First-principles data

crystal; symmetry; system; theory; remark; work function [eV]; measured
Cu(775) surface; Fm-3m; stepped surface with (111) terraces, unreconstructed; RPBE on rescaled PBEsol geometries; not checked against measurements; 4.44; Cu (Fm-3m): work function = 4.59 eV
RuAl; Pm-3m; (5 -1 1) surface, unreconstructed, vicinal to Al-ended (100), second lowest-energy edge termination in PBEsol at midway chemical potentials, whose least coordinated atom is Al with 4 neighbours, with 1 more Al atom per period than the crystal and its terraces would have; LDA on rescaled PBEsol geometries; not checked against measurements; 3.85; -
one-atom-thick Au film lattice-matched to Ru(0001); -; -; RPBE; the added element's arrangement is assumed; 4.87; -
Co3Ni surface alloy on Co(0001), confined to the top layer; -; -; RPBE; the added element's arrangement is assumed; 4.71; -